First-principles data

Si, zinc-nickel pair (Zn<sub>Si</sub>–Ni<sub>i</sub>), charge 0, spin 1, about C3v symmetry, nucleus: Si with 3 Si at 2.34 to 2.36 Å, 1 Ni at 2.49 Å and 1 Zn at 2.51 Å, 2.49 Å from the atom with the most spin, mean of 3 alike
functional: r2SCAN on HSE06 geometries
remark: the ground state is unsure
spin-up minus spin-down electron count in the atom's Voronoi cell: 0.152 electrons